DFT results

Within transition-state theory on r²SCAN+rVV10, the reaction O-H* + Ru(cymene)(chd) → O-Ru(cymene)(chd·H)* (Ru(cymene)(chd) = (1,3-cyclohexadiene)(p-cymene)ruthenium) on amorphous Ta2O5 with 4.7 OH per nm² (1.27 nm² cell, gas at 10 Pa) (remark: this method missed its lab check on sticking probabilities; a lower path may exist; one patch of a glass that a learned potential made; other bonds change too; the product can fall back, so it assumes a further step that takes 1 s; the slab has a lower form) is found to have a log10 of the site-normalized net reaction rate in s⁻¹ at 150 °C, with competing channels neglected of -6.2, a log10 of the site-normalized net reaction rate in s⁻¹ at 250 °C, with competing channels neglected of -7.1, a log10 of the site-normalized net reaction rate in s⁻¹ at 350 °C, with competing channels neglected of -8.6 and a log10 of the site-normalized net reaction rate in s⁻¹ at 450 °C, with competing channels neglected of -9.8.
The reaction RuCpEt(CO)2 → Ru(C5H5)Et(CO)* + CO (RuCpEt(CO)2 = dicarbonyl(cyclopentadienyl)(ethyl)ruthenium) at a full inhibitor layer of acetic acid (bound by AcOH + OH* → C2H3O2* + H2O; 3.4 per nm²) on OH-terminated amorphous SiO2 (4.1 OH nm⁻²) (1.45 nm² cell, gas at 10 Pa) was studied in transition-state theory on rev-vdW-DF2//r²SCAN+rVV10 (remark: not checked against measurements; an unconfirmed saddle; one patch of a glass that a learned potential made; the slab has a lower form; with estimated vibrations), where its E_a(from adsorbed state, 250 °C) in the Arrhenius rate law equals 2.37 eV, its log10 of the surface reaction rate constant relative to the adsorbed state, k in s⁻¹, T = 250 °C equals -9.7, its common logarithm of the rate coefficient for the reverse process (per second) at 250 °C equals 11.1 and its decadic logarithm of the reaction probability per incident molecule at 250 °C equals -22.4.
Within rev-vdW-DF2//r²SCAN+rVV10, the reaction O-H* + Hf(OiPr)4 → O-Hf(OiPr)3* + iPrOH (Hf(OiPr)4 = tetraisopropoxohafnium) on OH-terminated amorphous Al2O3 (7.2 OH nm⁻²) (2.22 nm² cell) (remark: r2SCAN+rVV10 missed its lab check on barriers; a lower path may exist; includes a surface proton's move; one patch of a glass that a learned potential made; the slab has a lower form) is found to have an E_a from the adsorbed state of 0.30 eV.
Within r²SCAN+rVV10, the reaction Ru(acac)3 → C15H20O6Ru* + H* (by C-H scission; Ru(acac)3 = tris(acetylacetonato)ruthenium) at a full inhibitor layer of bis(dimethylamino)dimethylsilane (bound by SiMe2(NMe2)2 → SiC6H17N2* + ½ H2; 1.9 per nm²) on clean (0001) facet of Ru (1.57 nm² cell) is found to have a q_Bader of the reacting Ru atom at the transition state of 0.01 e, a q_Bader of the reacting C atom at the transition state of -0.19 e and a q_Bader of the reacting H atom at the transition state of -0.07 e.
The reaction O-[C6H11]* + MoO2Cl2 → O-MoOCl2(O[C6H11])* at a full inhibitor layer of 3-hexyne (bound by hexyne + H* → C6H11*; 2.8 per nm²), less one molecule per cell, on native cobalt oxide, modelled as wurtzite CoO(0001) with 5.7 bridging OH/nm² (1.40 nm² cell, gas at 10 Pa) was studied in transition-state theory on r²SCAN+rVV10 (remark: not checked against measurements; an unconfirmed saddle; its electronic state is in doubt; with estimated vibrations), where its log10 of the prefactor of the reaction from the adsorbed state in s⁻¹ at 400 °C equals 13.2 and its log10 of the surface reaction rate constant relative to the adsorbed state, k in s⁻¹, T = 400 °C equals -1.6.
The reaction C3H4F3S* → C3H4F3* + S* at a full inhibitor layer of CF3C2H4SH (bound by CF3C2H4SH → C3H4SF3* + ½ H2; 6.1 per nm²) on clean (110) facet of W (1.48 nm² cell) was studied in optB88-vdW//r²SCAN+rVV10 (remark: r2SCAN+rVV10 missed its lab check on layers' densities and losses; the top and products are at different molecules of the layer), where its energy barrier to reaction equals 0.55 eV.
Tetrakis(dimethylamido)hafnium adsorbed on a full inhibitor layer of aniline (bound by aniline → C6H6N* + ½ H2; 3.7 per nm²), less one molecule per cell, on bare Cu(110) (1.08 nm² cell) was studied in transition-state theory on rev-vdW-DF2//r²SCAN+rVV10 (remark: not checked against measurements; with estimated vibrations), where its activation energy of non-dissociative desorption at 250 °C (Arrhenius) equals 1.01 eV, its log10 of the molecular desorption rate constant in s⁻¹ at 150 °C equals 10.3 and its log10 of the molecular desorption rate constant in s⁻¹ at 250 °C equals 12.6.
Bis(1-dimethylamino-2-propoxo)copper adsorbed on a full inhibitor layer of aniline (bound by aniline → C6H6N* + ½ H2; 4.5 per nm²), less one molecule per cell, on clean TiN(100) surface (1.78 nm² cell) was studied in optB88-vdW//r²SCAN+rVV10 (remark: not checked against measurements; its electronic state is in doubt), where its molecular adsorption energy (negative if bound) equals -1.10 eV.
The reaction [C4H9S]* + MoCl5 → Cl* + [C4H9S]MoCl4* at a full inhibitor layer of butanethiol (bound by BuSH → C4H9S* + ½ H2; 5.0 per nm²), less one molecule per cell, on Mo(110) with a (2×1) overlayer of 0.5 ML O in threefold hollow sites (1.82 nm² cell, gas at 10 Pa) was studied in transition-state theory on rev-vdW-DF2//r²SCAN+rVV10 (remark: not checked against measurements; each molecule is taken to wait as the bound ion; from a constrained structure, not a true saddle; the adsorbed precursor is ionized, so this holds only at about one per cell; the product can fall back, so it assumes a further step that takes 1 s; the reference layer relaxed to a lower form; the top may be a constrained point on the way into the layer; with estimated vibrations), where its log10 of the site-normalized net reaction rate in s⁻¹ at 250 °C, with competing channels neglected equals -3.7, its log10 of the site-normalized net reaction rate in s⁻¹ at 400 °C, with competing channels neglected equals -5.9 and its log10 of the site-normalized net reaction rate in s⁻¹ at 550 °C, with competing channels neglected equals -7.4.
Within r²SCAN+rVV10, the reaction Si-H* + MoCl5 → Si-MoCl4* + HCl on H-passivated 4H-SiC(0001) with one H atom per top-layer Si (0.98 nm² cell) (remark: this method missed its lab check on barriers; from a constrained structure, not a true saddle; on the hexagonally stacked one of this polytype's two terraces) is found to have an E_a from the adsorbed state of 1.93 eV and a ΔE‡ relative to the separated reactants of 1.57 eV.
H2 adsorbed on AlN(0001), with NH2 on three in four of the top Al atoms and NH3 on the rest, carrying the product of N-H* + Ru(EtCp)(NC4H4) → N-Ru(EtCp)* + pyrrole (1.00 nm² cell) was studied in rev-vdW-DF2//r²SCAN+rVV10 (remark: not checked against measurements; the polar slab has an unscreened field; the precursor's own reaction is doubtful), where its molecular adsorption energy (negative if bound) equals -0.08 eV.
Within transition-state theory on r²SCAN+rVV10, the reaction Ru(EtCp)* + H2 → RuH(EtCp)* + H* (with that H on an atom that held the fragment) on amorphous MoO3 with 4.1 OH per nm² (a model of molybdenum's native oxide), carrying the product of O-H* + Ru(EtCp)(dmpd) → O-Ru(EtCp)* + Hdmpd (1.46 nm² cell, gas at 10 Pa) (remark: not checked against measurements; from a constrained structure, not a true saddle; one patch of a glass that a learned potential made; the precursor's own reaction is doubtful; with estimated vibrations) is found to have an E_a(from adsorbed state, 250 °C) in the Arrhenius rate law of 0.78 eV, a log10 of the prefactor of the reaction from the adsorbed state in s⁻¹ at 250 °C of 10.8, a log10 of the surface reaction rate constant relative to the adsorbed state, k in s⁻¹, T = 250 °C of 3.3, a common logarithm of the rate coefficient for the reverse process (per second) at 250 °C of 4.1 and a log10 of the forward turnover frequency in s⁻¹ at 250 °C, neglecting the reverse reaction of -4.1.